DFT results

r2SCAN meta-GGA gives InP (F-43m) with Ge on 1.56% of the P sites (3.1×10²⁰ cm⁻³) (periodic array of neutral dopants, at the undoped r2SCAN+rVV10 lattice, no spin-orbit coupling) (remark: not checked against measurements; its carriers are neither clearly free nor bound; the valence band edge is ill-defined) a shift on doping of the lowest level into which the valence band edge splits of -0.241 eV, a spectral weight of the lowest level into which the valence band edge splits of 23 %, a shift on doping of the second-lowest level into which the valence band edge splits of 0.131 eV and a spectral weight of the second-lowest level into which the valence band edge splits of 76 %.
RPBE ΔSCF on r²SCAN+rVV10 geometries predicts that an F atom (in F5Mo; bonded to Mo) of the adsorbed product of the step MoF6 → MoF5* + F* on adsorbate-free Rh (111) facet (θ = 1.01 nm⁻²) (remark: not checked against measurements; the product may have lower forms) has a core-level F 1s binding-energy shift (relative to F bonded to Mo in gaseous MoF6, after adding the adsorbate-free surface's work function) of -4.00 eV.
ωB97X-D3(BJ) gives the transition state for gas-phase oxidative addition of SiH₄ to IrCl(CO)₃ to give IrH(SiH₃)Cl(CO)₃ (on the S = 0 spin surface) a Si-H distance (breaking bond) of 1.53 Å, a Si-H Mayer bond order (breaking bond) of 0.82, a Ir-Si distance (forming bond) of 2.99 Å, a Ir-Si Mayer bond order (forming bond) of 0.13, a Ir-H distance (forming bond) of 1.97 Å and a Ir-H Mayer bond order (forming bond) of 0.11.
HISS predicts that interstitial H in the Si₃N₄/Si(001) interface region (0.3 Å into the Si from interface 2, bonded to 1 N at charge +1, bonded to 1 N at charge -1, Fermi level at the VBM of Si, against H2 molecules) (remark: one site in one model; the H stays a proton, with its electrons on the stack's own atoms; not checked against measurements) has a formation energy (charge 0) of 0.37 eV and a formation energy (charge -1) of 1.90 eV.
HISS predicts that interstitial H in amorphous Ga-Zn-O with an Ga/Zn atomic ratio of 2/1 (168-atom supercell, sample 8) (remark: a learned potential made the glass; not checked against measurements) has a transition level below conduction band (+1/-1, between each charge's most stable site, counting only the hydride at -1) of 0.24 eV and a transition level below conduction band (+1/-1, between each charge's most stable site) of 0.27 eV.
r²SCAN+rVV10 gives hexafluoroacetylacetone (enol) adsorbed on Si(111), with one H on each top Si atom (molecular adsorption, coverage 0.87 nm⁻²) (remark: at best metastable, as a reacted form is lower in r2SCAN+rVV10) a deformation energy of the surface of 0.01 eV, a deformation energy of the adsorbate of 0.00 eV, an interaction energy of the deformed adsorbate and surface of -0.38 eV and a nonlocal dispersion term of the adsorption energy of -0.31 eV.
r²SCAN + one-dimensional multiphonon theory with HSE06 coupling predicts that the boron–vacancy complex (B_{Ge}–V_{Si}) in zincblende Si₀.₅Ge₀.₅ (alloy with ordered site occupancy, spin-only moment 1 μ_B at charge state 0, 2 μ_B at charge state -1) (remark: the spin is unsure; from an extrapolated curve; other routes probably dominate; such values missed their lab check badly, and real capture can be far faster) has a direct multiphonon capture cross-section at 300 K (electron capture at charge 0) of 1.2e-21 cm².
HSE06 hybrid DFT gives the vacancy–vacancy complex (V_{O}–V_{O}) in monoclinic HfO₂ (P2₁/c) (charge -3, spin 1/2, on the O site with 4 Hf at a mean 2.20 Å and the O site with 4 Hf at a mean 2.20 Å, about Ci symmetry, nucleus: Hf with 7 O at 2.06 to 2.26 Å, 3.37 Å from the atom with the most spin, mean of 2 alike) (remark: hardly checked against measurements for such a metal; the orbital term is left out, and may be large; the isotropic part lacks core polarization) a principal ¹⁷⁷Hf hyperfine value (smallest in size) of 10.8 MHz, a principal ¹⁷⁷Hf hyperfine value (middle in size) of 11.2 MHz and a principal ¹⁷⁷Hf hyperfine value (largest in size) of 11.5 MHz.
ωB97M-V//ωB97X-D3(BJ) predicts that gaseous Al(NH2)2 (name: diamidoaluminium) has a Al 3s share of the orbital emptied by vertical ionization of 43 %, a Al 3p share of the orbital emptied by vertical ionization of 32 %, a N 2p share of the orbital emptied by vertical ionization of 8 %, a N 2s share of the orbital emptied by vertical ionization of 5 %, a H 1s share of the orbital emptied by vertical ionization of 5 % and a share of the orbital emptied by vertical ionization that lies outside the free atoms' occupied shells of 7 %.
HSE06 on r²SCAN+rVV10 geometries gives a 4-layer stack of H-MoTe2 in AbA CaC AbA BcB stacking (registry given bottom first, anions in caps) (remark: not checked against measurements) a share of the conduction band minimum on layer 1 from the bottom of 16 %, a share of the conduction band minimum on layer 2 from the bottom of 47 %, a share of the conduction band minimum on layer 3 from the bottom of 30 % and a share of the conduction band minimum on layer 4 from the bottom of 7 %.
HSE06 on r²SCAN geometries gives an In atom (bonded to 5 O; 3.33 Å from the defect) at interstitial H (charge -1; as H on metal; nearest metals In at 1.7 Å, In at 3.0 Å, Ga at 3.2 Å, In at 3.3 Å and Zn at 3.6 Å) in amorphous InGaZnO4 of low density (4.75 g/cm³) (remark: such values missed their lab check, which had only other elements; a learned potential made the glass; usually not the lowest form at this charge) a quadrupole coupling C_Q of ¹¹⁵In of 237 MHz.
DD-r²SCAN predicts that a vacancy of O in cubic Sc2O3 (Ia-3) (in its lowest form at each charge) (remark: the supercell may bias an open shell's anisotropy; not checked against measurements) has a slope of the formation energy with tensile biaxial strain in the (001) plane (charge +1, Fermi level at the valence band top, minimum over orientations) of -10 meV/%, a slope of the formation energy with tensile biaxial strain in the (001) plane (charge +1, Fermi level at the valence band top, maximum over orientations) of -6 meV/%, a slope of the formation energy with tensile strain under uniaxial stress along [110] (charge +1, Fermi level at the valence band top, minimum over orientations) of -21 meV/% and a slope of the formation energy with tensile strain under uniaxial stress along [110] (charge +1, Fermi level at the valence band top, maximum over orientations) of 13 meV/%.
RPBE gives diffusive transport of fluorine along the Σ3[11̄0](112) symmetric tilt GB in tungsten (bcc) (remark: the same calculation in r2SCAN missed its lab check) an energy of the substitutional F above the most stable state of F there of 0.00 eV and an energy of the interstitial F above the most stable state of F there of 0.48 eV.
r²SCAN+rVV10 predicts that a surface Ru atom (bonded to 9 Ru, and to P of the adsorbate; 0.1 Å above the adsorbate-free surface's top heavy atom) beside intact adsorbed PH3 on adsorbate-free Ru (0001) facet (θ = 0.99 nm⁻²) (remark: at best metastable, as a reacted form is lower) has a shortest bond length Ru-Ru of 2.65 Å, a longest bond length Ru-Ru of 2.72 Å and a bond length Ru-P (to the adsorbate) of 2.28 Å.
LAK on r²SCAN geometries gives an In atom (bonded to 6 O; to 5 O without the defect; 3.83 Å from the defect) at an O vacancy holding one H (charge -1; as H on metal; the missing O was bonded to 2 In and 1 Ga; nearest metals In at 1.8 Å, In at 2.1 Å, Ga at 2.1 Å, In at 3.7 Å and Ga at 3.7 Å) in amorphous In-Ga-O with In:Ga = 1:1 (remark: such values missed their lab check, which had only other elements; a learned potential made the glass; metals trap two of the electrons, and in HSE06 such forms are almost never as stable as charge +1) a quadrupole coupling C_Q of ¹¹⁵In of -109 MHz.
r2SCAN meta-GGA predicts that a Zn atom (neighbours O at 1.91, 2.04 and 2.08 Å; nearest metal Zn at 2.58 Å; 2.01 Å from the defect) with the most spin in its sphere at an O vacancy holding one H (charge 0; as H on metal; the missing O was bonded to 4 Zn; nearest metals Zn at 2.0 Å, Zn at 2.0 Å, Zn at 2.0 Å, Zn at 2.2 Å and Zn at 3.2 Å) in amorphous multicomponent oxide with In, Ga and Zn cations in a mole ratio of 1:3:6 (remark: a learned potential made the glass; it may ionize in a larger cell; this form is never the stable one in HSE06) has a net s spin on the atom (in its PAW sphere) of 0.090 electrons, a net p spin on the atom (in its PAW sphere) of 0.064 electrons and a net d spin on the atom (in its PAW sphere) of 0.002 electrons.
r2SCAN meta-GGA predicts that the antiphase boundary on (1 0 0) with displacement vector 1/3[0 0 1] in C11b MoSi2 (remark: not checked against measurements) has an antiphase boundary energy of 2.256 J/m².
r2SCAN meta-GGA gives a chlorine interstitial defect in Al₃Pd₂ (P3̄m1) (remark: not checked against measurements; a host atom left its site as it relaxed) a formation energy relative to that of Cl's most stable site (extreme Pd-rich limit, where a native defect costs no energy) of 0.00 eV, a formation energy relative to that of Cl's most stable site (extreme Al-rich limit, where a native defect costs no energy) of 0.96 eV and a formation energy relative to that of Cl's most stable site (chemical potentials midway between their two extremes) of 0.43 eV.
RPBE gives Al-doped Cu Σ5 (210)[001] symmetric tilt grain boundary (fcc) (one segregated atom for every 0.86 nm² of boundary) (remark: the same calculation in r2SCAN missed its lab check) a segregation energy from a substitutional site in bulk Cu (negative if bound) (most stable site) of -0.09 eV.
HSE06 hybrid DFT predicts that a nitrogen interstitial in BN (F4̄3m) (+1 charge state, S = 1, approximate D2d symmetry) (remark: such values missed their lab check; not corrected for spin contamination) has a zero-field splitting D (spin-spin part only) of 7799 MHz and a size of the zero-field splitting E (spin-spin part only) of 0.00 MHz.
scalar-relativistic ωB97M-V gives the Li–Ca pair (neutral atoms, isolated) (lowest state found, head-on (180° c.m. scattering), c.m. energies) (remark: not checked against measurements) a distance of closest approach (at 1000 eV) of 0.2482 Å and a distance of closest approach (at 3000 eV) of 0.1319 Å.
r2SCAN meta-GGA predicts that polar Pca2₁ Hf₀.₅Zr₀.₅O₂ containing Al on 6.25% of cation sites together with compensating O-site vacancies on 1.56% of O sites ((001) epitaxial film, -2% biaxial strain, alloy modeled by one Hf₁₅Zr₁₅Al₂O₆₃ SQS) (remark: not checked against measurements) has a lattice constant a of 5.155 Å, a lattice constant b of 4.929 Å and a lattice constant c of 5.125 Å.
PBE0-D3(BJ)//ωB97X-D3(BJ) predicts that the gas-phase dissociative ionization e⁻ + GeMe3(OMe) → GeMe2(OMe)⁺ + CH3 + 2 e⁻ (remark: not checked against measurements) has a thermochemical threshold energy at 0 K of 9.63 eV.
RPBE//rev-vdW-DF2 gives the dissociation of adsorbed SiHCl₂ into adsorbed SiCl₂ and H on Ir(111) (remark: the saddle is mainly another motion than the bond's breaking) an activation barrier from the adsorbed reactant of 0.07 eV.